Simulation summary

Calculations on Ti2Nb2CN3 (010) (No. 12) (7.6 Å thick film) with r2SCAN yield an average nearest-neighbor distance of 2.047 Å, a separation of the film's two opposite outermost atomic planes of 6.212 Å and a smallest interatomic separation of 1.948 Å.
With r2SCAN, we obtain for HfGe (001) (No. 225) (10.7 Å thick film) an average nearest-neighbor distance of 2.662 Å, a separation of the film's two opposite outermost atomic planes of 8.511 Å and a smallest interatomic separation of 2.619 Å.
Calculations on the (11-20) surface of Zr2Mo2C3 (R3m) (7.9 Å film) with r2SCAN yield an average nearest-neighbor distance of 2.088 Å, a separation of the film's two opposite outermost atomic planes of 6.621 Å and a smallest interatomic separation of 1.970 Å.
Calculations on La2CrGa6 (110) (No. 225) (6.3 Å thick film) with r2SCAN (remark: not the ground state) yield an average nearest-neighbor distance of 2.710 Å, a separation of the film's two opposite outermost atomic planes of 5.819 Å and a smallest interatomic separation of 2.504 Å.
With r2SCAN, we obtain for YAlSi2 (10-11) (No. 164) (10.1 Å thick film) an average nearest-neighbor distance of 2.556 Å, a separation of the film's two opposite outermost atomic planes of 9.556 Å and a smallest interatomic separation of 2.365 Å.
With HSE06, we obtain for the (100) surface of VHfTaO6 (P42nm) (4.7 Å film) an average nearest-neighbor distance of 1.884 Å, a separation of the film's two opposite outermost atomic planes of 4.344 Å and a smallest interatomic separation of 1.833 Å.
With r2SCAN, we obtain for K2NiF4-type Cs2AgF4 (001) (No. 139) (14.4 Å thick film) an average nearest-neighbor distance of 2.434 Å, a separation of the film's two opposite outermost atomic planes of 11.65 Å and a smallest interatomic separation of 2.169 Å.
With PBEsol, we obtain for a (001)-oriented slab of Pd2Au4In3 (approximately 8 Å thick, indexed in the ordered unit cell, with Sn on the outermost In sites) an average nearest-neighbor distance of 2.711 Å, a thickness excluding van der Waals radii of 6.918 Å and a substituent–host nearest-neighbor distance in the film of 2.748 Å.
Calculations on a free-standing 2D crystal of SrTl2O2 (No. 166) (1L nanosheet) with HSE06+D3 yield an average nearest-neighbor distance of 2.546 Å, a thickness excluding van der Waals radii of 5.950 Å and a unit-cell edge length a of 3.590 Å.
Calculations on CdSnAsSb (010) (No. 9) (4.5 Å thick film) with r2SCAN yield an average nearest-neighbor distance of 2.609 Å, a separation of the film's two opposite outermost atomic planes of 2.989 Å and a smallest interatomic separation of 2.535 Å.
Calculations on the (11-20) surface of Y4C2Te (R-3m) (3.7 Å film) with r2SCAN yield an average nearest-neighbor distance of 2.395 Å, a separation of the film's two opposite outermost atomic planes of 2.964 Å and a smallest interatomic separation of 2.259 Å.
With HSE06, we obtain for Rb2UO4 (100) (No. 139) (10.8 Å thick film) an average nearest-neighbor distance of 2.245 Å, a separation of the film's two opposite outermost atomic planes of 8.802 Å and a smallest interatomic separation of 1.845 Å.
Calculations on FeCu2Al4 (0001) (No. 166) (19.7 Å thick film) with PBEsol yield an average nearest-neighbor distance of 2.460 Å, a separation of the film's two opposite outermost atomic planes of 18.05 Å and a smallest interatomic separation of 2.435 Å.
Calculations on SrAgZn2In (100) (No. 44) (6.5 Å thick film) with r2SCAN yield an average nearest-neighbor distance of 2.761 Å, a separation of the film's two opposite outermost atomic planes of 4.576 Å and a smallest interatomic separation of 2.550 Å.
Calculations on RuIrCo4 (010) (No. 38) (7.8 Å thick film) with PBEsol yield an average nearest-neighbor distance of 2.403 Å, a separation of the film's two opposite outermost atomic planes of 6.454 Å and a smallest interatomic separation of 2.324 Å.
Calculations on GdRu2B2 (010) (No. 70) (6.7 Å thick film) with PBEsol yield an average nearest-neighbor distance of 2.154 Å, a separation of the film's two opposite outermost atomic planes of 5.145 Å and a smallest interatomic separation of 1.992 Å.
With r2SCAN, we obtain for the (010) surface of BaPtZn3 (Cmc21) (18.0 Å film) an average nearest-neighbor distance of 2.679 Å and a smallest interatomic separation of 2.480 Å.
With r2SCAN, we obtain for the (110) surface of Ag7Cu3 (P4/mmm) (8.1 Å film) an average nearest-neighbor distance of 2.678 Å, a separation of the film's two opposite outermost atomic planes of 6.245 Å and a smallest interatomic separation of 2.415 Å.
Calculations on Sc2AuGa3 (11-20) (No. 156) (4.3 Å thick film) with r2SCAN yield an average nearest-neighbor distance of 2.701 Å, a separation of the film's two opposite outermost atomic planes of 2.627 Å and a smallest interatomic separation of 2.664 Å.
Calculations on ordered Hg0.4Zn0.6Se0.6Te0.4 (010) (No. 8) (4.2 Å thick film) with HSE06 yield an average nearest-neighbor distance of 2.477 Å, a separation of the film's two opposite outermost atomic planes of 2.870 Å and a smallest interatomic separation of 2.383 Å.
With r2SCAN, we obtain for ScIrAl2 (001) (No. 63) (7.0 Å thick film) an average nearest-neighbor distance of 2.514 Å, a separation of the film's two opposite outermost atomic planes of 6.038 Å and a smallest interatomic separation of 2.426 Å.
With r2SCAN, we obtain for ScAgSn (10-10) (No. 186) (15.8 Å thick film) an average nearest-neighbor distance of 2.812 Å, a separation of the film's two opposite outermost atomic planes of 14.70 Å and a smallest interatomic separation of 2.725 Å.
Calculations on Yb5Si3 (10-11) (No. 193) (7.1 Å thick film) with r2SCAN (remark: doubtful: the cell's symmetry or starting geometry may have kept it from a lower structure) yield an average nearest-neighbor distance of 2.888 Å, a separation of the film's two opposite outermost atomic planes of 6.472 Å and a smallest interatomic separation of 2.789 Å.
Calculations on Co3NiAl3 (11-20) (No. 160) (4.0 Å thick film) with PBEsol yield an average nearest-neighbor distance of 2.358 Å, a separation of the film's two opposite outermost atomic planes of 3.057 Å and a smallest interatomic separation of 2.235 Å.